Calculated properties

mBJ predicts that AgBiNa₂S₄ (space group P4/n) (P4̄-type order, 33% pairs of dissimilar atoms) (remark: doubtful) has an effective mass of electrons of 0.74 m0.